crystal, symmetry, case, method, remark, result
Mg4MnO5, C2/m, at 600 K, r²SCAN+U, -, frequency below which heat is carried (50%) 114 cm-1; frequency below which heat is carried (90%) 367 cm-1
CsRbVS3, #12, -, r²SCAN+rVV10, -, isochoric specific heat at 298 K 0.373 J/(g K)
CuHg2InS4, #31, electron transport, HSE06+SOC, -, Seebeck coefficient at 600 K (doping 1e+18 per cm³) -292 μV/K; Seebeck coefficient at 600 K (doping 1e+19 per cm³) -125 μV/K
Tm4RhIn, #216, -, DFT (r2SCAN), -, mean on site force constant (Tm) 90 N/m; mean on site force constant (Rh) 84 N/m; mean on site force constant (In) 78 N/m
CsFe(SeO4)2, P-3m1, -, hybrid DFT (HSE06), -, electronic permittivity 2.83; refractive index 1.68; birefringence 0.083; reflectance below the gap 0.065; electronic polarisability 19.6 Å³ per formula unit
Ba5Ru2O9Br2, #194, temperature: 300 K, DFT (r2SCAN), -, frequency below which heat is carried in 100 nm grains (50%) 47 cm-1; frequency below which heat is carried in 100 nm grains (90%) 341 cm-1
SmCuPb, #186, holes, hybrid DFT (HSE06), -, Seebeck coefficient at 600 K (doping 1e+18 per cm³) -22 μV/K; Seebeck coefficient at 600 K (doping 1e+19 per cm³) -22 μV/K; Seebeck coefficient at 600 K (doping 1e+20 per cm³) -20 μV/K; Seebeck coefficient at 600 K (doping 1e+21 per cm³) 8 μV/K
SrMg3Si2, #12, -, HSE06+SOC, -, undoped conductivity over relaxation time (300 K) 140 ×10¹⁸ per Ω m s; undoped conductivity over relaxation time (600 K) 130 ×10¹⁸ per Ω m s; undoped conductivity over relaxation time (900 K) 130 ×10¹⁸ per Ω m s
La2CuAlS5, #36, -, DFT (r2SCAN), -, strongest infrared line 273 cm-1; strongest infrared line's intensity 545 km/mol; total infrared intensity 4570 km/mol; highest polar longitudinal frequency 443 cm-1
Mg3ZnO4, #166, -, DFT (r2SCAN), -, vibrational free energy (50 K) 68 meV/atom; vibrational free energy (100 K) 68 meV/atom; vibrational free energy (200 K) 62 meV/atom; vibrational free energy (298 K) 49 meV/atom; vibrational free energy (600 K) -26 meV/atom; vibrational free energy (1000 K) -181 meV/atom
C4H3KO4, Pbcm, -, r²SCAN+rVV10, has imaginary modes, most imaginary phonon frequency -342 cm-1; highest phonon frequency 3180 cm-1
CaMgGe2O6, #15, holes, HSE06+SOC, -, Seebeck coefficient at 600 K (doping 1e+18 per cm³) 743 μV/K; Seebeck coefficient at 600 K (doping 1e+19 per cm³) 545 μV/K; Seebeck coefficient at 600 K (doping 1e+20 per cm³) 347 μV/K; Seebeck coefficient at 600 K (doping 1e+21 per cm³) 155 μV/K